{"compound": "Au2Cu3", "space_group": "Immm", "system": "(110)-oriented surface, 8.6 Å film", "method": "MACE-MPA-0 (machine-learned potential)", "surface energy [J/m^2]": 0.93, "measured": "Cu0.6Au0.4 (alloy): mean surface energy 0.93 J/m² (1123 K)"}
{"compound": "Ti3Ru2", "space_group": "P4/mmm", "system": "(110)-oriented surface, 4.3 Å film", "method": "HSE06", "remark": "doubtful: it includes the strain energy of another functional's geometry", "surface energy [J/m^2]": 2.46}
{"compound": "Lu2Ni2In", "space_group": "P4/mbm", "system": "(100) surface, 7.2 Å film", "method": "r²SCAN", "surface energy [J/m^2]": 1.54}
{"compound": "AgIn4", "space_group": "I4/m", "system": "(110)-oriented surface, 4.9 Å film", "method": "HSE06", "remark": "doubtful: it includes the strain energy of another functional's geometry", "surface energy [J/m^2]": 0.38}
{"compound": "Mg3Bi2", "space_group": "R-3c", "system": "(0001)-oriented surface, 11.5 Å film", "method": "LAK", "remark": "doubtful: it includes the strain energy of another functional's geometry", "surface energy [J/m^2]": 0.31}
{"compound": "Hf2TaC2N", "space_group": "P3m1", "system": "(11-20)-oriented surface, 6.4 Å film", "method": "r2SCAN+SOC", "remark": "doubtful: it includes the strain energy of another functional's geometry", "surface energy [J/m^2]": 3.35}
{"compound": "Ag3AsS4", "space_group": "Pmn21", "system": "(100) surface, 3.9 Å film", "method": "PBEsol", "surface energy [J/m^2]": 0.44}
{"compound": "ordered In0.5Al0.5As0.25Sb0.75", "space_group": "P3m1", "system": "(11-20)-oriented surface, 11.0 Å film", "method": "r²SCAN", "surface energy [J/m^2]": 0.48}
{"compound": "TiV2C", "space_group": "Cmcm", "system": "(010)-oriented surface, 8.6 Å film", "method": "r²SCAN", "surface energy [J/m^2]": 2.66}
{"compound": "TiNi4", "space_group": "I4/m", "system": "(110)-oriented surface, 15.9 Å film", "method": "MS1", "remark": "doubtful: it includes the strain energy of another functional's geometry", "surface energy [J/m^2]": 2.65}
{"compound": "ordered Sc0.5Al0.5N", "space_group": "P3m1", "system": "(11-20)-oriented surface, 8.3 Å film", "method": "PET-OMat-S (machine-learned potential)", "surface energy [J/m^2]": 1.40}
{"compound": "Pb4CdS5", "space_group": "Immm", "system": "(100)-oriented surface, 4.1 Å film", "method": "r²SCAN", "remark": "doubtful: the cells may differ in a second way, such as a distortion that only some of them made, so their differences needn't come from the stated change", "surface energy [J/m^2]": 0.23}
{"compound": "Fe5AlSi4", "space_group": "P4/mmm", "system": "(101)-oriented surface, 10.8 Å film", "method": "r²SCAN", "remark": "doubtful: it includes the strain energy of another functional's geometry", "surface energy [J/m^2]": 2.72}
{"compound": "BaCuSe2", "space_group": "P4/nmm", "system": "(100) surface, 9.1 Å film", "method": "MS1", "remark": "doubtful: it includes the strain energy of another functional's geometry", "surface energy [J/m^2]": 0.49}
{"compound": "Ba2SrZn2Ga2", "space_group": "R-3m", "system": "(11-20) surface, 11.2 Å film", "method": "PET-OMat-S (machine-learned potential)", "surface energy [J/m^2]": 0.43}
{"compound": "NpCu2Ge2", "space_group": "I4/mmm", "system": "(100)-oriented surface, 4.0 Å film", "method": "r²SCAN", "remark": "doubtful: the cells may be in different spin or electronic states, so their differences needn't come from the stated change", "surface energy [J/m^2]": 1.37}
{"compound": "Cd2ZnSSe2", "space_group": "P3m1", "system": "(11-20)-oriented surface, 10.3 Å film", "method": "r2SCAN+D4", "surface energy [J/m^2]": 0.48}
{"compound": "TiCu2Al4", "space_group": "R3m", "system": "(11-20)-oriented surface, 7.0 Å film", "method": "r²SCAN", "surface energy [J/m^2]": 1.29}
{"compound": "KBiSeTe", "space_group": "R3m", "system": "(11-20)-oriented surface, 8.7 Å film", "method": "GAM", "surface energy [J/m^2]": 0.17}
{"compound": "LaIrNi2", "space_group": "R3m", "system": "(11-20)-oriented surface, 4.2 Å film", "method": "r²SCAN", "surface energy [J/m^2]": 1.74}
{"compound": "NbW", "space_group": "Fd-3m", "system": "(111) surface, 7.4 Å film", "method": "PET-OMat-S (machine-learned potential)", "surface energy [J/m^2]": 2.70}
{"compound": "Pd3In", "space_group": "Pm-3m", "system": "(311)-oriented surface, 4.8 Å film", "method": "r²SCAN", "surface energy [J/m^2]": 1.50}
{"compound": "MnSe", "space_group": "P63/mmc", "system": "(11-20)-oriented surface, 9.4 Å film", "method": "LDA", "remark": "not the ground state; doubtful: it includes the strain energy of another functional's geometry", "surface energy [J/m^2]": 0.88}
{"compound": "SrMgAg", "space_group": "P4/nmm", "system": "(100) surface, 9.1 Å film", "method": "r²SCAN", "surface energy [J/m^2]": 0.63}
{"compound": "LaInOSe2", "space_group": "P4/nmm", "system": "(100) surface, 4.1 Å film", "method": "PBEsol", "surface energy [J/m^2]": 0.39}
{"compound": "YGeS", "space_group": "I4/mmm", "system": "(100) surface, 7.5 Å film", "method": "HISS", "remark": "doubtful: it includes the strain energy of another functional's geometry", "surface energy [J/m^2]": 1.07}
{"compound": "Ti8C3N2", "space_group": "C2/m", "system": "(110) surface, 5.1 Å film", "method": "r²SCAN", "surface energy [J/m^2]": 2.51}
{"compound": "NpB12", "space_group": "Fm-3m", "system": "(001)-oriented surface, 11.1 Å film", "method": "HSE06", "remark": "doubtful: it includes the strain energy of another functional's geometry", "surface energy [J/m^2]": 4.06}
{"compound": "CeRuSiH", "space_group": "P4/nmm", "system": "(101)-oriented surface, 10.7 Å film", "method": "PBEsol", "surface energy [J/m^2]": 1.98}
{"compound": "Ca2CdO3", "space_group": "Immm", "system": "(001)-oriented surface, 20.0 Å film", "method": "OFR2", "remark": "doubtful: it includes the strain energy of another functional's geometry", "surface energy [J/m^2]": 1.61}
{"compound": "WTaAs3", "space_group": "C2/m", "system": "(100) surface, 5.5 Å film", "method": "HSE12s", "remark": "doubtful: it includes the strain energy of another functional's geometry", "surface energy [J/m^2]": 0.73}
{"compound": "Fe6PtPdNi2", "space_group": "P4mm", "system": "(110) surface, 7.5 Å film", "method": "PBEsol", "surface energy [J/m^2]": 2.43}